{"formula": "amorphous InGaZnO4 (a-InGaZnO4)", "case": "O atom (bonded to 2 In and 2 Zn; 2.86 Å from the defect) at an O vacancy holding one H (charge +1; as H on metal; the missing O was bonded to 1 In, 1 Ga and 2 Zn; nearest metals Zn at 2.1 Å, Ga at 2.1 Å, In at 2.1 Å, Zn at 2.3 Å and Zn at 3.3 Å)", "xc": "HSE06 on r2SCAN geometries", "remark": "such values missed their lab check; a learned potential made the glass; the sign means little, as η is near 1", "¹⁷O quadrupole coupling constant (C_Q) [MHz]": -2.02}